[HSE06 on r2SCAN geometries] a-InZnO (In:Zn = 5:1), In atom (bonded to 5 O at 2.05 to 2.19 Å), quenched sample no. 2, free of defects (remark: such values missed their lab check, which had only other elements; a learned potential made the glass): ¹¹⁵In nuclear quadrupole coupling constant (C_Q) = -205 MHz
[rev-vdW-DF2] hydrogen-terminated silicon (110) with one hydrogen atom on every surface atom, band of the symmetric Mo-O stretch of O bonded to Mo (one mode per cell) at the reacting site after the step Si-H* + MoO2Cl2 → Si-MoO2Cl* + HCl, A_cell = 1.3 nm² (remark: the product may have lower forms): ν̃_harm = 977 1/cm
[HSE06 on r2SCAN geometries] amorphous InGaZnO4, O atom (bonded to 1 In, 1 Ga and 1 Zn; 2.77 Å from the defect) at an O vacancy holding one H (charge -1; as H on metal; the missing O was bonded to 2 Ga and 1 Zn; nearest metals Ga at 1.9 Å, Zn at 2.1 Å, Ga at 2.7 Å, Ga at 3.1 Å and Zn at 3.4 Å) (remark: such values missed their lab check; a learned potential made the glass; it may ionize in a larger cell; metals trap two of the electrons, and in HSE06 such forms are almost never as stable as charge +1): oxygen-17 quadrupolar coupling C_Q = 4.36 MHz
[r²SCAN] a-In–Ga–Zn–O with cation ratio In:Ga:Zn = 5:1:6, O atom (bonded to 2 In, 1 Ga and 1 Zn; 2.88 Å from the defect) at an O vacancy holding one H (charge +1; as H on metal; the missing O was bonded to 3 In; nearest metals In at 2.1 Å, In at 2.3 Å, In at 2.6 Å, In at 2.9 Å and In at 3.3 Å) (remark: not checked against measurements; a learned potential made the glass; without the cell's charged background, about 0.2 eV higher per unit of positive charge; with the core hole its sign may differ): O 1s binding energy shift without final-state effects, relative to the O average in the defect-free film = 0.76 eV, O 1s binding energy shift in the initial-state approximation, relative to the same atom without the defect = 0.12 eV
[r²SCAN] Ti substituting for W at the (112)[1-10] symmetric tilt grain boundary in C11b WSi2, substituting on the most open W site, one solute atom per 0.82 nm² (remark: not checked against measurements): segregation energy relative to a substitutional site in bulk WSi2 (negative = favorable segregation) = -0.88 eV
[transition-state theory on rev-vdW-DF2//r2SCAN+rVV10] amorphous MoO3 with 4.1 OH per nm² (a model of molybdenum's native oxide), reaction pyridine → C5H5N(H)* (in which the surface's O-H bond parts, with what it took from the surface in brackets), 1.46 nm² cell, gas at 10 Pa (remark: this method missed its lab check on sticking probabilities; no saddle was found; one patch of a glass that a learned potential made): log10(r_fwd / s⁻¹) per site at 250 °C, reverse reaction neglected = 4.4
[B2GP-PLYP-D3(BJ)//ωB97X-D3(BJ)] gas-phase dissociation Hacac → CH3C(CH)OH + CH3CO, parent molecule: acetylacetone (enol) (remark: not checked against measurements): 0 K bond dissociation energy = 4.69 eV
[TASK on r2SCAN geometries] bulk GaAs (F-43m) in which Se substitutes for 6.25% of the As (N_Se = 1.4×10²¹ cm⁻³), periodic neutral impurities, r2SCAN lattice of the undoped host, spin-orbit coupling neglected (remark: not checked against measurements): rms electron–impurity matrix element times supercell volume at momentum transfer 1.11 Å⁻¹, 0.41 eV from the band edge = 41 eV Å³
[transition-state theory on ωB97M-V//r2SCAN+rVV10] methyl-terminated amorphous SiO2 with residual OH (2.8 Si-CH3 and 1.4 OH per nm²), a model of SiOCH, reaction PhSH → SPh* + H* (by S-H scission, opening one of the surface's Si-O bonds; PhSH = benzenethiol), cell footprint 1.45 nm², gas pressure set to 10 Pa (remark: r2SCAN+rVV10 missed its lab check on sticking probabilities; one patch of a glass that a learned potential made; the saddle may be that of another motion; the slab may have a lower form; with estimated vibrations): log10(k/s⁻¹) from the adsorbed state at 250 °C = -9.8
[transition-state theory on HSE06-D3(BJ)//r2SCAN+rVV10] amorphous Al2O3 with 7.2 OH/nm², reaction W(CO)6 → W(CO)5* + CO at a full inhibitor layer of aniline (bound by aniline + OH* → C6H6N* + H2O; 4.5 per nm²), less one molecule per cell,, cell footprint 1.11 nm², gas pressure set to 10 Pa (remark: not checked against measurements; from a constrained structure, not a true saddle; one patch of a glass that a learned potential made; the slab has a lower form; with estimated vibrations): log10 of the net rate per site in s⁻¹ at 150 °C, ignoring competing reactions = -29.0, log10 of the net rate per site in s⁻¹ at 250 °C, ignoring competing reactions = -23.6, log10 of the net rate per site in s⁻¹ at 350 °C, ignoring competing reactions = -19.9
[harmonic transition-state theory on optB88-vdW//rev-vdW-DF2] elementary step CH3C(C)O* + * → CH3CC* + O* on RuAl(100) with Al termination (remark: the same calculation in rev-vdW-DF2 missed its lab check on barriers): log10(k_f/s⁻¹) at 200 °C = -0.5, log10(k_f/s⁻¹) at 300 °C = 1.9, log10(k_f/s⁻¹) at 400 °C = 3.5, log₁₀(k_−1/s⁻¹), reverse step, per site with θ = 1 for each reacting adsorbate, T = 300 °C = 2.6
[r2SCAN+rVV10] stepped (000-1) surface of 4H-SiC (bilayer step height), all other surface sites capped by H, reaction SiHCl3(g) → SiHCl2* + Cl* (dissociative adsorption; SiHCl2 goes to the C atom and Cl to the Si atom) at an atom of a step's edge and a top atom bonded to it (bare Si and bare C), lateral cell area of 2.62 nm²: q_Bader of the reacting C atom at the TS = -2.77 e, q_Bader of the reacting Cl atom at the TS = -0.76 e
[r2SCAN+rVV10//rev-vdW-DF2] surface reaction SiI3CH3(a) → SiI2CH3(a) + I(a) on the Si termination of TiSi(210) (unit cell axes b < c < a) (remark: not checked against measurements; an adsorbate has partly split): reaction energy E_rxn, non-interacting separate adsorbates = -0.84 eV
[r²SCAN] gallium arsenide, Sn substituting for As, most stable geometry for each charge state: V_rel (q = 0) = 12.7 Å3, slope of the defect formation energy versus biaxial strain in the (001) plane (tensile positive) for charge state 0 = -66 meV/%, rate of change of the formation energy with uniaxial-stress tensile strain along [110], q = 0, lowest value over orientations = -53 meV/%, strain derivative of the defect formation energy for uniaxial stress along [110] (tensile strain positive), charge state 0, maximum over defect orientations = -11 meV/%
[optB86b-vdW] AbbA AcB-stacked antiparallel heterobilayer of SnSe2 on GaSe, atomic planes listed from the bottom, A/B/C for anions, layers strained to share one in-plane unit cell (remark: not checked against measurements): out-of-plane potential difference (top minus bottom, in vacuum) = -58.1 mV
[LAK on r2SCAN geometries] a-InGaO (In:Ga = 2:1), O atom (bonded to 4 In at 2.07 to 2.18 Å), quenched sample no. 1, free of defects (remark: such values missed their lab check; a learned potential made the glass): oxygen-17 quadrupolar coupling C_Q = -2.40 MHz
[transition-state theory on optB88-vdW//r2SCAN+rVV10] amorphous Si3N4 with 4.3 NH2 and 4.3 NH per nm², reaction N-H* + HfCl4 → N-HfCl3* + HCl at a full inhibitor layer of methanesulfonic acid (bound by MeSO3H + NH2* → CH3SO3* + NH3; 3.4 per nm²), less one molecule per cell,, 1.16 nm² cell, gas at 10 Pa (remark: not checked against measurements; an unconfirmed saddle; its edge-sharing tetrahedra may be unusually reactive; one patch of a glass that a learned potential made; the slab has a lower form; with estimated vibrations): log10 of the net rate per site in s⁻¹ at 150 °C, ignoring competing reactions = -1.6, log10 of the net rate per site in s⁻¹ at 250 °C, ignoring competing reactions = -0.5, log10 of the net rate per site in s⁻¹ at 350 °C, ignoring competing reactions = -0.6
[LAK on r2SCAN geometries] heavily cadmium-doped ZnO (P63mc, 6.25% of the zinc replaced, 2.6×10²¹ dopant atoms/cm³), periodic neutral impurities, r2SCAN lattice of the undoped host, spin-orbit coupling neglected (remark: not checked against measurements): rms electron–impurity matrix element times supercell volume at momentum transfer 0.60 Å⁻¹, 1.05 eV from the band edge = 45 eV Å³
[GGA-PBEsol] polar Pca2₁ HfO2 containing Y on 18.8% of cation sites together with compensating O-site vacancies on 4.69% of O sites, stress-free, one Hf26Y6O61 SQS, monodomain, 1 = long axis, 3 = polarization direction with fluorite as the nonpolar reference (remark: not checked against measurements; the polar phase is strongly distorted): e33 = 0.11 C/m2, e31 = 1.14 C/m2, e32 = 0.28 C/m2, e15 = 0.33 C/m2, e24 = 0.71 C/m2
[HSE] hexagonal lanthanum oxide in P-3m1, no. 164, In interstitial defect, most stable configuration on the diffusion path (remark: a rival form or path lies close; not checked against measurements): relaxation volume of the defect with charge +1, electron chemical potential at the VBM = 26.2 Å3, relaxation volume in charge state +1 with the Fermi level at the conduction band minimum = 27.0 Å3
[optB88-vdW//rev-vdW-DF2] elementary step SiFI2* + * → SiI2* + F* on NbSi2(10-12) with Si termination (remark: the same calculation in rev-vdW-DF2 missed its lab check): activation barrier relative to the adsorbed reactant = 0.60 eV
[DD-RSH-CAM] 2H-molybdenum disulfide, Re substituting for Mo: E_ZPL (hole capture, initial charge 0) = 0.93 eV, reorganisation energy λ for hole capture by a centre of charge 0 = 0.19 eV, average phonon energy for hole capture in charge state 0 = 24 meV, lower-bound estimate of the Huang–Rhys parameter S for hole trapping in charge state 0 = 7.9, classical hole capture barrier from the configuration coordinate diagram (initial charge 0) = 0.70 eV, photoluminescence peak energy for radiative recombination of a valence-band hole with the defect in charge state 0 = 0.74 eV
[optB88-vdW//PBE0-D3(BJ)] gas-phase reaction AlH2I → AlI + H2 (remark: the same calculation in ωB97M-V missed its lab check on main-group barriers): enthalpy of activation at 298 K for a single step = 266.4 kJ/mol
[LAK on r2SCAN geometries] a-In–Ga–Zn–O with cation ratio In:Ga:Zn = 2:1:2, O atom (bonded to 3 In and 1 Zn at 2.04 to 2.40 Å), quenched sample no. 4, free of defects (remark: such values missed their lab check; a learned potential made the glass; the sign means little, as η is near 1): oxygen-17 quadrupolar coupling C_Q = -3.06 MHz
[r2SCAN+rVV10] clean TiN(100) with adsorbed O3, molecular adsorbate, areal density 0.86 nm⁻² (remark: at best metastable, as a reacted form is lower in r2SCAN+rVV10): net QTAIM charge of the adsorbate = -1.21 e, change in work function on adsorption (ΔΦ) = 1.06 eV
[HSE] a-In–Ga–Zn–O with cation ratio In:Ga:Zn = 1:4:1, O vacancy holding one H (charge 0; as H on metal; the missing O was bonded to 1 In, 2 Ga and 1 Zn; nearest metals Ga at 1.8 Å, Zn at 2.1 Å, In at 2.3 Å, Ga at 2.5 Å and Ga at 3.5 Å) (remark: not checked against measurements; a learned potential made the glass; it may ionize in a larger cell): energy with respect to the mean of the two adjacent charge states (positive means this state is never stable) = 1.25 eV
[r2SCAN+rVV10] amorphous phase of Si2N2O, reaction Si-O + NH3 → Si-NH2 + H-O of one molecule with one Si-O bond, reactant complex at a single typical site: bond length 1.61 Å, Si under attack with 1 O and 3 N neighbors, departing O with 2 Si neighbors and a bond angle of 163° (remark: a learned potential made the glass; other bonds change too): q_Bader(attacked Si) = 3.11 e, Bader charge of the leaving oxygen = -1.64 e, QTAIM charge of the molecule's N atom = -1.39 e, Bader charge q(H) of the transferred atom = 0.44 e
[rev-vdW-DF2] Ti(N(CH3)2)3Cp adsorbed on Al-terminated Al3Ti(110) (remark: this method missed its lab check on binding energies): free energy of adsorption with harmonic vibrational contributions at 200 °C and 10 Pa = 0.54 eV, free energy of adsorption with harmonic vibrational contributions at 300 °C and 10 Pa = 0.87 eV, free energy of adsorption with harmonic vibrational contributions at 400 °C and 10 Pa = 1.19 eV
[harmonic transition-state theory on optB88-vdW//rev-vdW-DF2] reaction WCl6* + Al* → WCl5* + AlCl* on the W(110) surface (remark: the same calculation in rev-vdW-DF2 missed its lab check on barriers; the saddle is mainly another motion than the bond's breaking; further bonds break past the saddle): log₁₀(k_−1/s⁻¹), reverse step, per site with θ = 1 for each reacting adsorbate, T = 300 °C = -18.9
[RPBE] S_Al at the Σ5 (310)[001] STGB of CsCl-type NiAl, 1 solute atom per 0.78 nm² (remark: not checked against measurements): impurity segregation energy at the most favourable site with respect to a substitutional lattice site in bulk NiAl (negative = exothermic) = -1.41 eV
[transition-state theory on optB88-vdW//r2SCAN+rVV10] bare Mo(110), ethanol adsorbed, 1.12 nm² cell, gas at 10 Pa (remark: not checked against measurements): log10 θ_eq of the intact molecule at 250 °C, neglecting reactions = -3.8
[PBEsol on r2SCAN+rVV10 geometries] (Be + Ta)-doped rutile TiO2 (8-f.u. cell, Ti sites substituted with 1 Be and 2 Ta), space group Cm, lowest-energy configuration sampled, fully relaxed at zero pressure, a ≤ b in the parent rutile frame (remark: not checked against measurements; the rutile cell is partly reconstructed): average BEC of Be along a = 2.37 e, average Z*_bb(Be) = 1.83 e, mean Z*_cc(Be) = 2.63 e, average BEC of O along a = -2.73 e, average Z*_bb(O) = -2.88 e, mean Z*_cc(O) = -3.17 e